Calculated properties

According to hybrid DFT (HSE06), substitutional In on an Hf site near the amorphous HfO2/amorphous InGa3Zn2O8 interface (2.2 Å deep in the a-HfO2 layer measured from interface 2, bonded to 6 O) (remark: one site in one model; involves a charge at which the stack's own anions bond to each other; this method missed its lab check; includes rebonding) has a ΔQ (+1/-1) of 15.6 amu^½ Å. At the hybrid DFT (HSE06) level, a manganese substitutional on tin (Mn(Sn)) in rutile SnO2 in P42/mnm, No. 136 (charge +1, spin 2, about C2v symmetry, nucleus: Sn with 6 O at 2.06 to 2.09 Å, 3.16 Å from the atom with the most spin, mean of 2 alike) (remark: the isotropic part lacks core polarization) shows a tin-119 hyperfine tensor eigenvalue with the smallest absolute value of -66.9 MHz, an A(¹¹⁹Sn) principal value (middle in magnitude) of -67.4 MHz and a tin-119 hyperfine tensor eigenvalue with the largest absolute value of -74.6 MHz.